Calculations on the (100) surface of CuFeSb [P4/nmm] (9.6 Å film) with r²SCAN yield a surface formation energy of 1.10 J/m^2.

Calculations on Ge substituting for vanadium in scandium vanadate (ScVO4) [No. 15] (1 in every 4 substituted) with vdW-DF (remark: doubtful: it includes the strain energy of another functional's geometry) yield an energy of substitution of 5.37 eV.